Calculated properties

## Cs2CaO2 (P-3m1)
r2SCAN results
density: 4.686 g/cm³
average nearest-neighbour interatomic distance: 2.602 Å
lattice parameter a: 3.715 Å
c: 10.02 Å
mean distance between the cesium site and the 3 closest atoms: 2.744 Å

## SnHfSi2O8 (C2/m)
r2SCAN results
density: 6.674 g/cm³
average nearest-neighbour interatomic distance: 1.838 Å
lattice parameter a: 9.028 Å
b-axis lattice constant: 5.881 Å
c: 4.513 Å
conventional unit cell angle β: 91.32 deg

## Hf2TiS3Se2Te (Cm)
r2SCAN+D3(BJ) results
density: 6.073 g/cm³
average nearest-neighbour interatomic distance: 2.542 Å
lattice parameter a: 14.23 Å
b-axis lattice constant: 3.632 Å
c: 8.711 Å
conventional unit cell angle β: 107.1 deg

## Ta2WCB2 (Amm2)
r2SCAN results
density: 13.49 g/cm³
average nearest-neighbour interatomic distance: 2.268 Å
lattice parameter a: 3.005 Å
b-axis lattice constant: 2.818 Å
c: 16.84 Å
mean distance between the boron site and the 6 closest atoms: 2.352 Å

## TiC (P-6m2)
r2SCAN results
density: 4.625 g/cm³
average nearest-neighbour interatomic distance: 2.210 Å
lattice parameter a: 3.040 Å
c: 2.686 Å
mean distance between the carbon site and the 6 closest atoms: 2.210 Å
observed: TiC (Fm-3m): density 4.92 g/cm³ (298 K)

## BAlNAs (R3m)
PBEsol results
density: 4.242 g/cm³
average nearest-neighbour interatomic distance: 1.850 Å
lattice parameter a: 2.947 Å
c: 39.59 Å
mean radius of the first coordination shell around the boron site: 1.687 Å

## InPS3 (Cmc21)
r2SCAN+D3(BJ) results
density: 3.864 g/cm³
average nearest-neighbour interatomic distance: 2.347 Å
lattice parameter a: 3.649 Å
b-axis lattice constant: 18.55 Å
c: 6.146 Å
mean distance between the phosphorus site and the 3 closest atoms: 2.267 Å

## PtCu (Cmcm)
r2SCAN results
density: 15.89 g/cm³
average nearest-neighbour interatomic distance: 2.508 Å
lattice parameter a: 2.679 Å
b-axis lattice constant: 9.867 Å
c: 4.088 Å
mean distance between the platinum site and the 7 closest atoms: 2.649 Å
observed: PtCu (rhombohedral mineral, R-3m): density 15.63 g/cm³ (calculated from X-ray cell)

## Cu2HgIn2Se4S (Cm)
r2SCAN results
density: 6.071 g/cm³
average nearest-neighbour interatomic distance: 2.433 Å
lattice parameter a: 21.52 Å
b-axis lattice constant: 4.115 Å
c: 5.805 Å
conventional unit cell angle β: 105.5 deg

## NiPtAs4 (P2_1/c)
r2SCAN results
density: 8.998 g/cm³
average nearest-neighbour interatomic distance: 2.413 Å
lattice parameter a: 5.884 Å
b-axis lattice constant: 5.890 Å
c: 5.894 Å
conventional unit cell angle β: 90.06 deg

## Be8SeO7 (P3m1)
r2SCAN results
density: 3.404 g/cm³
average nearest-neighbour interatomic distance: 1.687 Å
lattice parameter a: 5.696 Å
c: 4.566 Å
mean bond length at the O site for 4-fold coordination: 1.700 Å
mean bond length at the Se site for 4-fold coordination: 2.044 Å

## Sr2LuAsO6 (Fm-3m)
r2SCAN results
density: 6.846 g/cm³
average nearest-neighbour interatomic distance: 2.063 Å
lattice parameter a: 7.967 Å
mean bond length at the Sr site for 12-fold coordination: 2.821 Å

## Mg2HgZn2Se5 (R3m)
r2SCAN results
density: 5.054 g/cm³
average nearest-neighbour interatomic distance: 2.520 Å
lattice parameter a: 4.152 Å
c: 51.17 Å
mean distance between the selenium site and the 4 closest atoms: 2.550 Å

## chalcopyrite zinc silicon arsenide
r2SCAN results
density: 4.702 g/cm³
average nearest-neighbour interatomic distance: 2.388 Å
lattice parameter a: 5.608 Å
c: 10.93 Å
mean distance between the arsenic site and the 4 closest atoms: 2.409 Å
observed: density 4.7 g/cm³ (chalcopyrite), a = 5.61, c = 10.88 Å (chalcopyrite, 298 K)

## GaAl2Sb3 (C222_1)
r2SCAN results
density: 4.613 g/cm³
average nearest-neighbour interatomic distance: 2.667 Å
lattice parameter a: 6.168 Å
b-axis lattice constant: 18.50 Å
c: 6.170 Å
mean distance between the antimony site and the 4 closest atoms: 2.671 Å

## Sn3S3Se2Te (P3m1)
r2SCAN+rVV10 results
density: 5.317 g/cm³
average nearest-neighbour interatomic distance: 2.670 Å
lattice parameter a: 3.780 Å
c: 18.62 Å
mean distance between the tin site and the 6 closest atoms: 2.686 Å

## CsCaBrCl2 (P4/mbm)
r2SCAN results
density: 3.235 g/cm³
average nearest-neighbour interatomic distance: 2.940 Å
lattice parameter a: 7.591 Å
c: 5.768 Å
mean bond length at the Cl site for 2-fold coordination: 2.715 Å
mean bond length at the Br site for 2-fold coordination: 2.884 Å

## RbYS2 (P6_3/mmc)
r2SCAN results
density: 3.618 g/cm³
average nearest-neighbour interatomic distance: 2.909 Å
lattice parameter a: 4.062 Å
c: 15.32 Å
mean distance between the yttrium site and the 6 closest atoms: 2.771 Å

## Ti (titanium) (Pm-3n)
r2SCAN results
density: 4.478 g/cm³
average nearest-neighbour interatomic distance: 2.686 Å
lattice parameter a: 5.217 Å
mean radius of the first coordination shell around the titanium site: 3.006 Å
observed: Ti (hcp, P63/mmc): density 4.507 g/cm³ (293 K)

## NbSnS4 (P2/m)
r2SCAN+D3(BJ) results
density: 4.316 g/cm³
average nearest-neighbour interatomic distance: 2.495 Å
mean bond length at the Sn site for 6-fold coordination: 2.585 Å
mean bond length at the Nb site for 6-fold coordination: 2.485 Å

## ordered Ta0.5Nb2.5Si2 (P4/m)
r2SCAN results
density: 7.952 g/cm³
average nearest-neighbour interatomic distance: 2.535 Å
lattice parameter a: 6.719 Å
c: 3.505 Å
mean bond length at the Nb site for 4-fold coordination: 2.637 Å
mean bond length at the Ta site for 4-fold coordination: 2.650 Å

## CaF2 (calcium fluoride) (Pnnm)
r2SCAN results
density: 2.708 g/cm³
average nearest-neighbour interatomic distance: 2.252 Å
lattice parameter a: 5.169 Å
b-axis lattice constant: 5.183 Å
c: 3.575 Å
d_min(Ca–any atom): 2.252 Å
observed: CaF2 (Fm-3m): density 3.18 g/cm³ (natural)

## ScPdNiIn (F-43m)
r2SCAN results
density: 8.262 g/cm³
average nearest-neighbour interatomic distance: 2.768 Å
lattice parameter a: 6.392 Å
mean distance between the palladium site and the 8 closest atoms: 2.768 Å

## LaLuScCu3 (I4/mmm)
r2SCAN results
density: 7.681 g/cm³
average nearest-neighbour interatomic distance: 2.871 Å
lattice parameter a: 4.784 Å
c: 20.76 Å
mean radius of the first coordination shell around the copper site: 3.098 Å

## ordered Cd0.75Zn0.25S (P-43m)
r2SCAN results
density: 4.629 g/cm³
average nearest-neighbour interatomic distance: 2.425 Å
lattice parameter a: 5.753 Å
mean distance between the sulfur site and the 4 closest atoms: 2.494 Å

## ordered Hg0.2Cd0.8Se (R3m)
r2SCAN results
density: 5.987 g/cm³
average nearest-neighbour interatomic distance: 2.658 Å
lattice parameter a: 4.346 Å
c: 53.16 Å
mean distance between the mercury site and the 4 closest atoms: 2.672 Å

## ScYN2 (Pmmm)
r2SCAN results
density: 5.134 g/cm³
average nearest-neighbour interatomic distance: 2.315 Å
lattice parameter a: 3.318 Å
b-axis lattice constant: 4.733 Å
c: 10.00 Å
mean distance between the yttrium site and the 6 closest atoms: 2.397 Å

## NaBiTe2 (R-3m)
r2SCAN results
density: 6.125 g/cm³
average nearest-neighbour interatomic distance: 3.183 Å
lattice parameter a: 4.483 Å
c: 22.76 Å
mean distance between the sodium site and the 6 closest atoms: 3.264 Å

## MgZrTiO5 (Cmc2_1)
HSE06 results
density: 4.098 g/cm³
average nearest-neighbour interatomic distance: 1.939 Å
lattice parameter a: 3.862 Å
b-axis lattice constant: 10.03 Å
c: 10.18 Å
mean bond length at the Ti site for 6-fold coordination: 1.986 Å

## MgBe2ZnSe3S (Cm)
r2SCAN results
density: 3.937 g/cm³
average nearest-neighbour interatomic distance: 2.266 Å
lattice parameter a: 7.611 Å
b-axis lattice constant: 7.554 Å
c: 5.527 Å
conventional unit cell angle β: 90.32 deg

## BaMgAg2In2 (P-3m1)
r2SCAN results
density: 6.309 g/cm³
average nearest-neighbour interatomic distance: 2.969 Å
lattice parameter a: 4.771 Å
c: 8.106 Å
mean distance between the barium site and the 14 closest atoms: 3.830 Å

## Ba3N2 (barium nitride) (R-3c)
r2SCAN results
density: 5.518 g/cm³
average nearest-neighbour interatomic distance: 2.706 Å
lattice parameter a: 7.047 Å
c: 18.47 Å
mean distance between the barium site and the 4 closest atoms: 2.804 Å
observed: Ba3N2 (phase not stated): density 4.78 g/cm³ (298 K)